Simulation summary

When the substitutional Zn-F pair (both on Cu sites) in copper (Fm-3m) (separated by 2.35 Å, their lattice sites by 2.53 Å, 3 host atoms adjacent to both, 108-site supercell) is calculated with DFT-r2SCAN, the shortest F-Cu interatomic distance is 2.26 Å and the off-center displacement of F is 0.40 Å.